Formula  Space group  System  Functional  Calculated bandgap [eV]  observed
Cd0.25Zn0.75SnAs2  I-42d  random substitutional alloy  DFT-HSE06  0.62  -
alpha-CuN3  -  structure from r2SCAN relaxation  G₀W₀@PBE  2.78  band gap = 4.17 eV